Sr3In4Al2 in C2/m
functional: HISS
calculated band gap: 0.00 eV